{"compound": "intermetallic ScZr3", "space_group": "P-6m2, No. 187", "method": "PBEsol", "elastic Debye temperature [K]": 314.1}
{"compound": "scheelite LuO4V", "system": "-1.2% (110) biaxial strain", "experiment": "unstrained LuO4V (I41/amd): band gap 3.8 eV (single crystal)", "method": "PBEsol", "calculated band gap [eV]": 2.48}
{"compound": "intermetallic Ti3ReCo2", "space_group": "P4/mmm, No. 123", "method": "LDA", "volume [Å³/atom]": 13.1}
{"compound": "V3S2", "space_group": "I4/mmm", "method": "BEEF-vdW", "calculated band gap [eV]": 0.00}
{"compound": "4H-Ge", "space_group": "P63/mmc", "system": "-2.4% uniaxial strain along [11-20], other dimensions held", "method": "Tersoff (force field)", "lowest optical phonon at the zone centre (negative if imaginary) [cm⁻¹]": 75.93}
{"compound": "Mg2Mn5STe6", "space_group": "R3m, No. 160", "method": "PET-OMat-S (machine-learned potential)", "remark": "not the ground state", "volume [Å³/atom]": 31.3}
{"compound": "AlAsGa4N4", "space_group": "I-4m2, No. 119", "system": "P = 20 GPa", "method": "r2SCAN", "volume [Å³/atom]": 11.7}
{"compound": "Mg2GaBiO6", "space_group": "R3", "method": "Hartree-Fock+SOC", "volume [Å³/atom]": 10.6}